First-principles data

Calculations on YZrB₄ (space group Immm, No. 71) with DFT (PBE) yield an average nearest-neighbor distance around Zr (CN = 12) of 2.622 Å.
With DFT (PBE), we obtain for Hf2Zr2Ni7Ge6 (space group Fmmm) an average nearest-neighbor distance around Zr (CN = 12) of 2.843 Å.